Calculated properties

When an O atom (bonded to 1 In and 2 Ga; 2.57 Å from the defect) at interstitial H (charge -1; as a hydroxyl; nearest metals Ga at 2.4 Å, In at 2.6 Å, In at 2.7 Å, Ga at 2.7 Å and Ga at 2.9 Å) in low-density a-InGaZnO4 (ρ = 5.53 g/cm³) is calculated with r2SCAN (remark: not checked against measurements; a learned potential made the glass; metals trap two of the electrons, and in HSE06 such forms are almost never as stable as charge +1; without the cell's charged background, about 0.2 eV higher per unit of positive charge; with the core hole its sign may differ), the O 1s BE shift (initial state only) vs. mean O BE of the defect-free film is -0.31 eV and the initial-state ΔBE(O 1s) vs. the same atom without the defect is -0.50 eV.